First-principles data

| Crystal | Case | Functional | Remark | Nuclear quadrupole coupling constant C_Q of ¹⁷O [MHz] |
|---|---|---|---|---|
| amorphous InGaZnO4 with a low mass density of 5.53 g cm⁻³ | O atom (bonded to 2 In and 1 Zn; to 3 In and 1 Zn without the defect; 3.65 Å from the defect) at interstitial H (charge +1; as a hydroxyl; nearest metals In at 2.5 Å, Zn at 2.6 Å, In at 2.6 Å, Zn at 2.7 Å and Ga at 2.9 Å) | HSE06 on r2SCAN geometries | such values missed their lab check; a learned potential made the glass; includes a lasting rearrangement of the glass | 5.53 |